Computed values

LAK on r2SCAN geometries gives an O atom (bonded to 1 Ga and 2 Zn; 2.90 Å from the defect) at an O vacancy holding one H (charge -1; as H on metal; the missing O was bonded to 2 Ga and 1 Zn; nearest metals Zn at 1.6 Å, Ga at 1.8 Å, Ga at 1.9 Å, Zn at 3.2 Å and In at 3.3 Å) in amorphous InGaZnO4 (remark: such values missed their lab check; a learned potential made the glass; it may ionize in a larger cell; metals trap two of the electrons, and in HSE06 such forms are almost never as stable as charge +1) a ¹⁷O quadrupole coupling C_Q (eQV_zz/h) of 3.59 MHz.